crystal  theory  remark  Mo-N distance in the transition state (breaking bond) [Å]  magnitude of the transition state's imaginary frequency (rigid slab) [cm-1]  net Bader charge on the adsorbate in the transition state [e]  zero-point correction to the forward barrier [eV]
the reaction MoO(NH)(OH)Cl2* → MoO(OH)Cl2* + NH* on Mo/N-terminated β-Mo2N(001)  rev-vdW-DF2  a lower path, on which other bonds change too, may exist; a much lower path may exist  2.42  275  -1.67  -0.08
Mo((CH3)3CN)(N(CH3)2)(ads) → Mo(N(CH3)2)(ads) + (CH3)3CN(ads) on Mo(321)  rev-vdW-DF2  -  2.60  97  -1.05  0.00